According to r2SCAN+rVV10, tetragonal SrO2 in I4/mmm has an E_form of -2.16 eV/atom. In experiments on SrO2 (I4/mmm), the formation enthalpy is -153.2 kcal/mol (tetragonal, 298 K).
At the HSEsol level, orthorhombic CdSc2O4 in Pnma shows an E_form of -2.99 eV/atom.
According to vdW-DF3-opt2, monoclinic LiNdTe5Se in P21/m has an E_form of -0.73 eV/atom.
According to r2SCAN, trigonal Sn11GeSe24 in P-3m1 has an E_form of -0.39 eV/atom.
According to r2SCAN, half-Heusler TaIrGe has an E_form of -0.70 eV/atom.
At the r2SCAN+rVV10 level, tetragonal La2Bi in I4/mmm shows an E_form of -0.93 eV/atom.
At the r2SCAN+rVV10 level, TaW2ReS8 in Pmmn shows an E_form of -0.97 eV/atom.
According to HSEsol, orthorhombic BaIn2Se4 in Fddd has an E_form of -1.21 eV/atom.